Computed values

ωB97X-D3(BJ) gives the gas-phase abstraction Sc(Me-amd)Cp2 + CH3 → Sc(CH3NC(CH2)NCH3)Cp2 + CH4 (Me-amd: N,N'-dimethylacetamidinate) a Hirshfeld charge on the Sc in the first product of 0.42 e, a C-H distance (new bond in the second product) of 1.10 Å, a C-H Mayer bond order (new bond in the second product) of 1.00 and a Hirshfeld charge on the C in the second product of -0.17 e.